Calculated properties

amorphous SiBCN with 8% H (modelled as Si28B24N54C8H10), one NO molecule, at one cell's lowest site, centred 2.62 Å from the nearest atom of the undisturbed glass, closest contact O to H 2.24 Å / r2SCAN on r2SCAN+rVV10 geometries (remark: not checked against measurements; the glass is a bond-switching model; the search can miss sites where the gas takes an electron or reacts; for the intact gas, which may also react with the glass; a structure isn't fully relaxed; another electronic state may be lower) / binding energy of the dissolved species in the host (free gas as zero, negative if bound): -0.19 eV